Calculations on a sheet of Al₃In₂GaTe₃Se₃ with GGA-PBEsol yield a mixing energy relative to isostructural In₅GaTe₃Se₃ and Al₅GaTe₃Se₃ sheets of -12.63 meV atom⁻¹.